clean (0001) surface of ruthenium, surface Ru atom (bonded to 9 Ru, and to 2 C and Co of the adsorbate; 0.1 Å above the adsorbate-free surface's top heavy atom; one of 2 alike) beside intact adsorbed dicobalt hexacarbonyl tert-butylacetylene, coverage 0.63 per nm² by r²SCAN on r²SCAN+rVV10 geometries (remark: partly dissociated, with a bond stretched by over 18%) -> ground-state Bader charge of Ru 0.16 e, final-state partial charge on Ru from Bader analysis, including the charge of the core hole -0.16 e